| Compound | Symmetry | System | Functional | Density of states within about 0.2 eV of the Fermi energy [states/eV per atom] |
|---|---|---|---|---|
| Ta3Re7 | P3m1, no. 156 | P = 4 GPa | LDA | 0.921 |